Calculated properties

Q: What does r2SCAN on HSE06 geometries give for Ta$_{\mathrm{Hf}}$-Al$_{\mathrm{Hf}}$ in ordered Hf$_{0.5}$Zr$_{0.5}$O$_2$ in No. 7 (polar orthorhombic phase, Hf and Zr in alternate (001) planes, charge -1, spin 1/2, about C1 symmetry, nucleus: Zr with 7 O at 2.08 to 2.29 Å, 3.39 Å from the atom with the most spin) (remark: not checked against measurements)?
A: The ⁹¹Zr nuclear quadrupole coupling constant (NQCC) is 31.3 MHz.

Q: What does PBEsol on HSE06 geometries give for Vac$_{\mathrm{O}}$-Sc$_{\mathrm{Zr}}$ in baddeleyite (zirconium(IV) oxide) (charge +2, spin 1/2, on the O site with 3 Zr at a mean 2.09 Å, about C1 symmetry, nucleus: Zr with 7 O at 2.05 to 2.36 Å, 2.36 Å from the atom with the most spin)?
A: The ⁹¹Zr nuclear quadrupole coupling constant (NQCC) is -34.8 MHz and the site spin magnetisation (Voronoi-cell integration) is -0.007 electrons.